DFT results

Hf2PbC (P63/mmc), P substituting for C, 1 in 8 / r²SCAN (remark: doubtful) / substitution energy 0.5 eV
tetragonal Mg₂HfIn (P4/mmm), substitutional zirconium on the hafnium site (ZrHf), 1 out of 8 / BEEF-vdW / substitution energy -0.5 eV
trigonal ZrPt₂S₂Te₄ (P3m1), substitutional selenium on the sulfur site (SeS) (site 2 of 2), 1 out of 8 / r²SCAN+rVV10 / substitution energy -0.2 eV
orthorhombic TiMo₃Se₆Te₂ (Imm2), substitutional phosphorus on the selenium site (PSe) (next to 3 Mo), 1 out of 12 / r²SCAN+D3(BJ) / substitution energy 1.2 eV
monoclinic ScHf₂Cu₉ (C2/m), substitutional silver on the copper site (AgCu) (site 3 of 3), 1 out of 27 / HSE06 (remark: doubtful: it includes the strain energy of another functional's geometry) / substitution energy 0.5 eV
rhombohedral Ga₆AsSb₅ (R3), substitutional silicon on the gallium site (SiGa) (site 4 of 4), 1 out of 12 / r²SCAN / substitution energy 1.5 eV
tetragonal MgLa₂CoC (P4/mmm), substitutional silicon on the carbon site (SiC), 1 out of 6 / LDA / substitution energy 0.1 eV
tavorite-type LiCoSO₄F, substitutional manganese on the cobalt site (MnCo) (site 1 of 2), 1 out of 4 / PBEsol / substitution energy -1.7 eV
double perovskite Sr₂InSbO₆, substitutional chlorine on the oxygen site (ClO) (site 3 of 3), 1 out of 24 / r²SCAN / substitution energy 3.7 eV
tetragonal PdNiGe (P4/nmm), substitutional lead on the palladium site (PbPd), 1 out of 8 / PBEsol / substitution energy 3.4 eV
LaO2 (Immm), Zr substituting for La, 1 in 10 / AM05 (remark: doubtful: it includes the strain energy of another functional's geometry) / substitution energy 1.1 eV
MoO₂Cl₂, substitutional hydrogen on the oxygen site (HO) (site 2 of 2) in a sheet, 1 out of 8 / r²SCAN / substitution energy 3.4 eV
monoclinic Y₅ZrN₆ (C2/m), substitutional oxygen on the nitrogen site (ON) (site 1 of 2), 1 out of 18 / PBEsol / substitution energy -2.6 eV
monoclinic Ba₂SrCa (Cm), substitutional zirconium on the calcium site (ZrCa), 1 out of 9 / HSE06 (remark: doubtful: a missing or small moment may come from starting with too little spin, or none) / substitution energy 2.8 eV
rhombohedral Ba₃NiO₄ (R3̄c), substitutional fluorine on the oxygen site (FO) (next to 6 Ba), 1 out of 16 / r²SCAN / substitution energy -1.6 eV
Ca2SnO4 (Pbam), As substituting for Sn, 1 in 4 / HSE06 (remark: doubtful: it includes the strain energy of another functional's geometry) / substitution energy 3.1 eV
orthorhombic Ba₂WO₅ (Pnma), substitutional molybdenum on the tungsten site (MoW), 1 out of 4 / TM (remark: doubtful: it includes the strain energy of another functional's geometry) / substitution energy 0.8 eV
fergusonite YTaO₄ (C2/c), substitutional chromium on the yttrium site (CrY), 1 out of 4 / MS0 (remark: doubtful: it includes the strain energy of another functional's geometry) / substitution energy 5.8 eV
tetragonal YGa₂Sb (P4/mmm), substitutional bismuth on the antimony site (BiSb), 1 out of 8 / PBEsol / substitution energy 0.4 eV
2H-CuAlO₂ (P6₃/mmc), substitutional lithium on the copper site (LiCu), 1 out of 8 / r²SCAN+D3(BJ)-ATM / substitution energy -1.9 eV
tetragonal Rh₂Pt₉Au (P4/mmm), substitutional zinc on the rhodium site (ZnRh), 1 out of 4 / MACE-MPA-0 (machine-learned potential) / substitution energy -1.4 eV
C40 CrSi₂ (P6₂22), substitutional iridium on the silicon site (IrSi), 1 out of 18 / LAK (remark: doubtful: it includes the strain energy of another functional's geometry) / substitution energy 1.7 eV
trigonal TiNbAlC (P3̄m1), substitutional hafnium on the titanium site (HfTi), 1 out of 8 / r²SCAN (remark: doubtful) / substitution energy 0.1 eV
La5AuSn2 (Pbam), As substituting for Sn, 1 in 8 / r²SCAN+SOC (remark: doubtful: it includes the strain energy of another functional's geometry) / substitution energy -1.0 eV